Computed values

1. Ba2GaSn6 (space group Fm-3m), Si substitutional on Ga (Si_Ga), 1 in 4: DFT (PBEsol) near-Fermi-level density of states (DOS, window half-width ≈ 0.4 eV) 0.540 states/eV per atom
2. Ba3Cu4P4 (space group P-3m1), neutral missing P atom (v_P) (4-fold site), 33-atom cell: HSE06 hybrid DFT near-Fermi-level density of states (DOS, window half-width ≈ 0.4 eV) 0.178 states/eV per atom
3. Y8SbAs3Te4 (space group R-3m), neutral missing Te atom (v_Te) (site 1 of 2), 32-atom cell: DFT (PBEsol) near-Fermi-level density of states (DOS, window half-width ≈ 0.4 eV) 0.399 states/eV per atom
4. TiSn2PtS8 (space group P2/m), neutral S-on-Sn antisite (S_Sn) (site 1 of 2), 24-atom cell: HSE06+D3(BJ) near-Fermi-level density of states (DOS, window half-width ≈ 0.4 eV) 0.107 states/eV per atom